Simulation summary

According to DFT (PBE), WMo₆C₇ (Cm) (+2% biaxial strain in the (100) plane) has a lattice parameter a of 7.513 Å, a cell parameter along the b axis of 2.976 Å, a cell length c of 13.47 Å, a volumetric mass density of 9.309 g/cc, an avg. NN distance r_NN of 2.185 Å and a shortest W nearest-neighbour distance of 2.181 Å.
According to DFT (PBEsol), RbSbP₂ (Fd3̄m) has a density of electronic states g(E) within roughly 0.2 eV on either side of the Fermi level of 0.866 states/eV per atom.
At the PBE+D3(BJ) level, 1T-NiTe₂ (P3̄m1) (-1% uniaxial strain along [0001]) shows a lattice parameter a of 3.846 Å, a cell length c of 5.068 Å, a volumetric mass density of 8.029 g/cc, an avg. NN distance r_NN of 2.575 Å, a shortest Te nearest-neighbour distance of 2.575 Å and a longest center-to-vertex distance in the Te coordination polyhedron of 2.575 Å. In the lab, unstrained NiTe2 (CdI2 type, P-3m1) shows a density of 7.52 g/cm³ (X-ray density, second preparation, X-ray powder diffraction). In the lab, unstrained NiTe2 (melonite, cadmium iodide type, P-3m1) shows a = 3.869, c = 5.308 Å.
According to PET-OMAD-S (machine-learned potential), Mg₄GaSb (R3̄m) has a bulk modulus B of 44 GPa.